Calculated properties

At the r²SCAN level, a (103)-oriented PdLaSb₂ surface (P4/nmm) shows a specific surface energy of 0.76 J/m^2.
At the r²SCAN level, a (101̄2)-oriented AlB2-type Ga₂Ca surface shows a specific surface energy of 0.95 J/m^2.
At the r²SCAN level, a (100)-oriented Co₈Fe surface (I4/mmm) shows a specific surface energy of 2.69 J/m^2.
According to r²SCAN, a (110)-oriented Be₂₆BiSe₂₇ surface (F4̄3m) has a specific surface energy of 0.38 J/m^2.
According to r²SCAN, the (100) facet of barium dititanate (BaTi₂O₅) (Pnma) has a specific surface energy of 0.80 J/m^2.
At the r²SCAN level, a (001)-oriented Ni₄PbO₈ surface (P1̄) shows a specific surface energy of 0.27 J/m^2.
At the r²SCAN level, a (201)-oriented NbTaO₅ surface (Pnma) shows a specific surface energy of 0.58 J/m^2.
At the r²SCAN+rVV10 level, a (011)-oriented ZrCuKS₃ surface (Cmcm) shows a specific surface energy of 0.62 J/m^2.
At the r²SCAN level, a (111̄)-oriented V₈Ca₇SrO₁₆ surface (C2) (remark: may be polar) shows a specific surface energy of 1.36 J/m^2.
At the r²SCAN+rVV10 level, a (111)-oriented pyrochlore lutetium stannate surface shows a specific surface energy of 1.49 J/m^2.
According to r²SCAN, a (010)-oriented V₂₀Si₄C₇P surface (Cmm2) has a specific surface energy of 2.95 J/m^2.
According to r²SCAN, a (101̄1)-oriented BaGeTeO₆ surface (P312) (remark: may be polar) has a specific surface energy of 0.90 J/m^2.
At the r²SCAN+rVV10 level, a (001)-oriented HgAg₂SiTeSe₃ surface (Cm) (remark: may be polar) shows a specific surface energy of 0.85 J/m^2.
According to r²SCAN, the (4-3-11) surface of Zr3Pd4 (R-3) has a specific surface energy of 1.72 J/m^2.
According to r²SCAN+rVV10, a (231)-oriented Al₈In₃CoSb₁₂ surface (P1) has a specific surface energy of 0.71 J/m^2.
At the r²SCAN+rVV10 level, a (210)-oriented Hf₃AlN₄ surface (Pm3̄m) shows a specific surface energy of 1.72 J/m^2.